DFT results

Compound; System; Method; Remark; Result
gas-phase reaction GaCl2(NEt2) → GaHCl2 + EtN=CHMe; -; ωB97M(2)//PBE0-D3(BJ); not checked against measurements; Δ‡H at 298 K (one step) 161.7 kJ/mol
amorphous ternary oxide containing indium and gallium in a mole ratio of 1 to 1; In atom (bonded to 5 O at 2.13 to 2.34 Å), defect-free, melt-quenched sample 3; r²SCAN with semicore states; "such values missed their lab check, which had only other elements; a learned potential made the glass"; C_Q (e²qQ/h) of ¹¹⁵In 330 MHz
clean TiN(100) slab; "Cl atom (bonded to Mo, and to Ti of the surface; one of 2 alike) of intact adsorbed MoO2Cl2, coverage 0.86 × 10¹⁴ cm⁻²"; r²SCAN ΔSCF on r²SCAN+rVV10 geometries; its lab check passed, but had no case like this; chlorine 2p3/2 electron binding energy below the Fermi level after calibration against a single experimental peak 198.96 eV
a-Ta2O5 with an OH site density of 4.7 sites/nm²; reaction O-H* + Hf(MeCp)2Me(OMe) → O-Hf(MeCp)2Me* + MeOH (Hf(MeCp)2Me(OMe) = methoxo(methyl)bis(methylcyclopentadienyl)hafnium), simulation cell cross-section 1.27 nm²; HSE06-D3(BJ)//r²SCAN+rVV10; "not checked against measurements; one patch of a glass that a learned potential made; the slab has a lower form"; "reaction energy from the separated reactants to the adsorbed products -1.54 eV; overall energy change of reaction from isolated reactants to isolated products -1.47 eV; by-product desorption energy 0.07 eV"
clean C54-TiSi2(001) slab; "F atom (in F3S; bonded to S; F-S 1.73 Å) of reacted SF6 (split into F3S (on Si) and 3 × F (on Ti)), coverage 0.64 × 10¹⁴ cm⁻²"; PBEsol ΔSCF on r²SCAN+rVV10 geometries; "its lab check passed, but had no case like this; the thin slab distorts; the surface is metastable, as it has a lower form; other products may be lower; a charge-transfer final state, so the main line may lie higher"; fluorine 1s electron binding energy below the Fermi level after calibration against a single experimental peak 683.68 eV
amorphous ternary oxide containing indium and gallium in a mole ratio of 3 to 1; In atom (bonded to 6 O at 2.05 to 2.34 Å), defect-free, melt-quenched sample 2; r²SCAN; "such values missed their lab check, which had only other elements; a learned potential made the glass"; "C_Q (e²qQ/h) of ¹¹⁵In 141 MHz; electric field gradient asymmetry parameter 0.19"
Ga dangling bond (backed by two Sb and one O) with added H near the interface of Al2O3 on Ga-terminated GaSb(001); distance into GaSb from interface 1: 0.0 Å (upper cation-terminated (001) face of GaSb, Al2O3 overlayer); r²SCAN; "one site in one model; a lower structure may be missing; not checked against measurements"; defect passivation energy with a reservoir of H2 molecules and a mid-gap Fermi level in GaSb (negative for an exothermic reaction) -0.58 eV
surface reaction AlH2(CH3)_ads → AlH(CH3)_ads + H_ads on CoAl(110), Al/Co termination; -; RPBE//rev-vdW-DF2; this method puts whole depositions too far uphill; reaction energy for separately adsorbed reactants and products -0.16 eV